| Compound | Symmetry | System | Method | Remark | Result |
|---|---|---|---|---|---|
| nitrided SiO2 on 4H-SiC(11-20) | - | N atom (bonded to 1 C at 1.55 Å and 2 Si at 1.78 to 1.80 Å; bonded to the added C; 0.9 Å into the 4H-SiC from the interface) at C on Si's site (charge 0; 0.9 Å into the 4H-SiC from the interface) in a stack | r²SCAN ΔSCF on HSE06 geometries | atoms' shifts narrowly missed their lab check; one small model of the interface | N 1s XPS peak position in binding energy (4H-SiC VBM at zero, calibrated to one measured peak) 396.79 eV |
| the reaction HCOOH* → COOH* + H* on Ru(10-15) precovered with 2.4 Me-amd per nm² | - | 1.69 nm² cell, Me-amd: N,N'-dimethylacetamidinate | harmonic transition-state theory on RPBE//rev-vdW-DF2 | no saddle, as the path falls straight to the products; the reactant is unbound in this method, so this means little | lg(k_fwd/s⁻¹) at 200 °C 8.7; lg(k_fwd/s⁻¹) at 300 °C 9.3; lg(k_fwd/s⁻¹) at 400 °C 9.6 |
| tetragonal (P42/nmc) Hf0.75Zr0.25O2:Mg with Mg at a cation-site fraction of 3.12% and compensating V_O at an O-site fraction of 1.56% | - | σ = 0, single SQS configuration, Hf23Zr8MgO63 | HSE06 on r²SCAN+rVV10 geometries | not checked against measurements | computed energy gap (counting any defect levels) 5.90 eV |
| tetragonal BaO3Ti | P4mm, No. 99 | palladium-for-barium substitution | DD-RSH-CAM | the perfect host is probably unstable at 0 K | highest stable charge state 2 e; lowest stable charge state -2 e |
| fluorinated α-Al2O3(0001), with 15.3 bridging F per nm², then modified (O replaced by 2 F: 0.7 per nm²) | - | recoil ejection of O from the surface, PKA: O with 3 O–Al bonds to the surface, depth from topmost atom: 4.54 Å, direction: outward normal, cell: 1.37 nm², temperature: 0 K | r²SCAN molecular dynamics | not checked against measurements; it probably has to squeeze past another atom; from the kinematics of one elastic head-on hit from behind, so not a sputtering threshold | E_min for He ions to deliver the threshold recoil 38.1 eV; E_min for Ne ions to deliver the threshold recoil 24.7 eV; E_min for Ar ions to deliver the threshold recoil 29.9 eV; E_min for Kr ions to deliver the threshold recoil 45.4 eV; E_min for Xe ions to deliver the threshold recoil 63.1 eV; incident e⁻ energy at the onset of ejection by direct momentum transfer 155 keV |
| monoclinic HfO2 | P21/c | Y on Hf's site next to interstitial H, charge -1, spin 1/2, about C1 symmetry, nucleus: Hf with 7 O at 2.12 to 2.24 Å and 1 H at 2.33 Å, with the most spin | PBEsol on HSE06 geometries | this charge is never the stable one | atomic spin population (Voronoi partitioning) 0.243 electrons |
| GaAlSb2 | P-4m2 | Ca on Ga's site, an ordered alloy | HSE | - | shortest Ca–Sb bond length, q = 0 2.96 Å; Ca off-site displacement, q = 0 0.45 Å |
| CpCo(CO)2 → O2 → NH3 thermal ALD of Co on Co(0001) | - | doses: 10 Pa for 2 s then 100 Pa for 10 s then 100 Pa for 10 s, with 5 s purges | a mean-field microkinetic model on rev-vdW-DF2 (worse than guessing on published processes) | this model missed its lab check; may miss an oxide, with no Hubbard U; the model has no sink for the precursor's carbon, so any that stays limits growth; no sign that the precursor is stable; the precursor may go on decomposing, so the real window may end far lower; the film may be impure | ALD window upper limit (scan range 50–400 °C) 400 °C |
| homogeneous gas-phase protolytic reaction between SiF3CH3 and HF producing SiF4 and CH4 | - | - | CCSD(T)//ωB97X-D3(BJ) | - | ΔH_rxn at 298 K -131.7 kJ/mol |
| Ru(CO)4 adsorbed on Ru/Si-terminated CsCl-type RuSi(110) precovered with 6.2 CH3 per nm² | - | 0.97 nm² cell | rev-vdW-DF2 | the surface itself rearranges; an adsorbed state may be short-lived | Bader net charge Q_ads -0.61 e; Δφ on adsorption 0.29 eV; highest harmonic wavenumber of the adsorbate 1993 1/cm |
| low quartz (O2Si) | - | sulfur-phosphorus pair (S(O)–P(Si)), lowest-energy configuration for each charge state | r²SCAN | the pair may not be bound; one charge would lose its carrier to a band; not checked against measurements | (+2/+1) CTL above the VBM -0.60 eV; pressure coefficient of ε(+2/+1) − EV 57 meV/GPa; pressure coefficient of the (+2/+1) transition level relative to the conduction band, as depth below the CBM 36 meV/GPa |
| bixbyite In2O3 | Ia-3, No. 206 | manganese-for-indium substitution, In site with 6 O ligands, mean bond length 2.19 Å, net spin moment 3 μB when the charge is +1 and 4 μB when it is 0, metastable geometry at charge +1 | r²SCAN | such energies were too low in their lab check | vertical absorption energy for exciting an electron from the defect at charge 0 to the conduction band 1.34 eV |
| gaseous Fe(CO)3(py) | - | name: tricarbonyl(pyridine)iron | ωB97M-V//ωB97X-D3(BJ) | a ground state's spin is unsure | ΔE_relax (cation, neutral geometry → cation geometry) -0.71 eV |
| amorphous In-Ga-Zn oxide (In:Ga:Zn = 3:2:1) | - | O atom (bonded to 3 Ga; 2.89 Å from the defect) at an O vacancy holding one H (charge -1; as H on metal; the missing O was bonded to 2 In and 1 Ga; nearest metals In at 1.9 Å, In at 2.1 Å, Ga at 2.4 Å, Ga at 3.3 Å and Ga at 3.4 Å) | r²SCAN | not checked against measurements; a learned potential made the glass; it may ionize in a larger cell; metals trap two of the electrons, and in HSE06 such forms are almost never as stable as charge +1; without the cell's charged background, about 0.2 eV higher per unit of positive charge; with the core hole its sign may differ | O 1s XPS binding energy shift (initial-state approximation) referenced to the mean of all O sites in the defect-free film 0.04 eV; initial-state O 1s core-level binding energy shift relative to the same atom in the defect-free structure -0.28 eV |
| AsGa | F-43m, No. 216 | B_Ga at the Ga core of the 30° Shockley partial dislocation, Burgers vector 1/6⟨112⟩, line along ⟨110⟩, glide plane (111), core structure: glide set, with its core atoms paired along the line, one defect per 16.0 Å of line | dielectric-dependent r²SCAN hybrid on r²SCAN geometries | the same calculation in r2SCAN missed its lab check in Si | binding energy to the dislocation in charge state 0 (positive = attractive) 0.38 eV |
| clean Si(001)-2×1, strained by −1.5% in its plane | - | neutral As atom on Si's site, in-plane supercell area of 2.29 nm² | r²SCAN+rVV10 | this method missed its lab check; a carrier lies partly on the slab's underside; may include the trapping of the dopant's carrier | segregation energy from the ninth atomic layer to the top atomic layer (negative if favourable) -1.39 eV; segregation energy, ninth to second atomic layer, negative values favorable -0.36 eV; surface segregation energy from the 9th to the 3rd atomic layer (between dimer rows), negative if favored -0.09 eV; E_seg from layer 9 to layer 3 under a dimer row, negative if favourable -0.34 eV; energy to move the atom from the ninth to the fourth atomic layer in the trough between dimer rows, negative if favourable -0.14 eV; E_seg (9th → 4th atomic layer, beneath a dimer row), negative when favorable -0.40 eV |
| threefold-coordinated Si atom with one dangling bond and three Si neighbours, near the interface between HfO2 and Si(001) | - | 0.7 Å into the Si from interface 2, the lower (001) face of Si against HfO2, total charge 0, reaction: Si-H + HF → Si-F + H2 | HSE | one path at one site in one model; not checked against measurements | forward energy barrier 1.58 eV; backward barrier 2.25 eV; EFS − EIS -0.68 eV |
| volume diffusion of magnesium in molybdenum | - | - | GGA-PBEsol | the same calculation in r2SCAN missed its lab check | Em(Mg_Mo–V_Mo) 1.31 eV |
| amorphous oxide of Ga and Zn in the atomic ratio 2:1 | - | 14 O atoms (those within 4 Å of the defect) at an O vacancy (charge 0; the missing O was bonded to 2 Ga and 1 Zn; nearest metals Ga at 1.4 Å, Zn at 1.7 Å, Ga at 1.8 Å, Zn at 3.3 Å and Ga at 3.5 Å) | r²SCAN | not checked against measurements; a learned potential made the glass | average O 1s XPS binding-energy shift (initial-state approximation, referenced to the same atoms without the defect) 0.01 eV |
| ZnF2(110) | - | reaction Zn* + 2 F* + en(g) → Zn vacancy + ZnF2(en)(g) (en = ethylenediamine) at a top Zn atom (originally bonded to 5 F), 1.65 nm² cell | RPBE//r²SCAN+rVV10 | not checked against measurements | total reaction energy per atom removed 0.76 eV |
| lone Sn adatom at a step of Pt(100) whose edge runs along a close-packed row | - | - | transition-state theory on RPBE with r²SCAN+rVV10's prefactor | the same calculation in r2SCAN+rVV10 missed its lab check on barriers | hopping rate per path along the step edge, at its foot, at 25 °C 290000 s⁻¹; hopping rate per path along the step edge, at its foot, at 100 °C 7.5e+06 s⁻¹; hopping rate per path along the step edge, at its foot, at 250 °C 3e+08 s⁻¹; hopping rate per path along the step edge, at its foot, at 400 °C 2.3e+09 s⁻¹ |
| bare Ta(110) surface | - | surface Ta atom (bonded to 10 Ta, and to Hf of the adsorbate; 0.1 Å below the adsorbate-free surface's top heavy atom) beside the adsorbed product of the step Hf(NMe2)4 → Hf(NMe2)3* + NMe2*, adsorbed at a surface density of 0.81 × 10¹⁴ per cm² | r²SCAN ΔSCF on r²SCAN+rVV10 geometries | its lab check passed, but had no case like this; the product may have lower forms | Ta 4f7/2 core-level binding energy (CLBE, Fermi-level reference, aligned to one measured peak) 21.71 eV; binding energy offset of the tantalum 4f7/2 photoemission peak from the substrate's own peak 0.14 eV; initial-state contribution to the Ta 4f7/2 core-level shift relative to the substrate peak 0.16 eV; relaxation contribution to the Ta 4f7/2 chemical shift with respect to the substrate peak -0.02 eV |
| Ga on Si's site near the interface of amorphous SiO2 on amorphous InGaZnO4 (model 2) | - | 2.8 Å into the amorphous SiO2 from interface 1, at a site bonded to 4 O | HISS | one site in one model; a metastable level in HSE06; involves a charge at which the stack's own anions bond to each other; the same calculation in HSE06 missed its lab check | Fermi level above the amorphous InGaZnO4 VBM at which charge states +1 and 0 have equal formation energy 1.27 eV |
| 4H-CSi | P63mc, No. 186 | oxygen-magnesium pair (O(i)–Mg(Si)), polytype: 4H, site: Si (k), charge: +1, electron spin: 1/2, defect point group: ~C1 | HSE | - | total carbon spin population 0.91 electrons; total magnesium spin population 0.06 electrons; total oxygen spin population 0.00 electrons; total silicon spin population 0.03 electrons |
| Al3Ru2 | I4/mmm, No. 139 | freestanding 1.43 nm (001) film, 10 atomic layers thick, terminated on each side by Al 1.26 Å above the next Ru plane before relaxation, current in the [010] direction at 300 K | r²SCAN | not checked against measurements | conductance per unit width in the ballistic limit 9.09 G₀/nm; ballistic conductance per unit cross-sectional area 0.493 ×10¹⁵ S/m²; bulk-normalized ballistic conductance per area 1.01; bulk-normalized conductivity (CRTA, same τ as bulk) 1.10 |
| bare Ir(111) surface | - | surface Ir atom (bonded to 9 Ir, and to W of the adsorbate; level with the adsorbate-free surface's top heavy atom) beside intact adsorbed WCl5, adsorbed at a surface density of 0.98 × 10¹⁴ per cm² | r²SCAN+rVV10 | - | length of the shortest iridium–iridium bond 2.68 Å; max. Ir-Ir bond distance 2.81 Å; length of the Ir-W bond to the adsorbed species 2.48 Å |
| GaN(11-20), otherwise clean | - | reaction N2H4(g) + H* → N2H3* + H2(g) (exchange with a surface group; the molecule's H atom bonds to the surface group's H atom, and the rest of the molecule stays on the surface) at a surface Ga atom, in-plane supercell area of 1.14 nm² | HSE06-D3(BJ)//r²SCAN+rVV10 | not checked against measurements | ΔE_ads of the pre-reaction complex (negative when bound) -2.02 eV; E(separated products) − E(separated reactants) -0.59 eV; energy of the adsorbed products relative to the separated reactants, prior to desorption -0.79 eV; energy of desorption of the volatile reaction product 0.20 eV |
| the third transition state in the aqueous cleavage of the Mo-O bond of MoO2(OH)-OMoO2OH (a cluster model of MoO3) by H3PO4 | - | no further explicit waters, etchant at 1 mol/L, a path on which the metal first binds the new group; at this point: Mo-O breaks | ωB97M-V/SMD//B3LYP-D4 | - | intrinsic atomic orbital (IAO) charge on the Mo center 1.96 e; leaving O atom charge (IAO) -0.79 e |
| (11-20) 180° domain wall in wurtzite Al0.833Mg0.083Hf0.083N | - | (11-20) armchair IDB, one 240-site random-alloy cell | r²SCAN on r²SCAN+rVV10 geometries | not checked against measurements | domain-wall energy 255 mJ/m²; average domain wall migration barrier per unit area for a one-step advance of a flat wall 234 mJ/m² |
| GaInO4Zn | R3m, No. 160 | germanium-for-indium substitution, ordered host, 1×10²⁰ defects per cm³ in charge state +1, at 300 K, within the RTA, excluding free-carrier scattering | PBEsol (partly with r²SCAN force constants) + T-matrix and Boltzmann transport | the same calculation in r2SCAN missed its lab check on dopants that give free carriers; the defect's scattering is probably a little low; the real, disordered material conducts heat much less well | mean free path below which phonons carry 50% of the heat 190 nm |
| gaseous SnH2(NH2) | - | name: amidodihydridotin | binary-encounter-Bethe (BEB) theory on G0W0 levels//ωB97X-D3(BJ) | not checked against measurements | total electron-impact ionization cross section Q_ion(8 eV) 0.0106 Å²; total electron-impact ionization cross section Q_ion(10 eV) 0.340 Å²; total electron-impact ionization cross section Q_ion(12 eV) 0.884 Å²; total electron-impact ionization cross section Q_ion(15 eV) 2.17 Å²; total electron-impact ionization cross section Q_ion(20 eV) 4.16 Å²; total electron-impact ionization cross section Q_ion(30 eV) 6.60 Å² |
| the reaction CH2C(CH2)N* → CH2CN* + CH2* on Al-terminated NiAl(100) | - | - | rev-vdW-DF2 | this method missed its lab check | forward activation barrier from the adsorbed reactant 2.47 eV |